At the DFT-r2SCAN level, La2PdPtGe4 in No. 38 shows a density of states at the Fermi energy including spin-orbit interaction of 0.33 per eV per atom.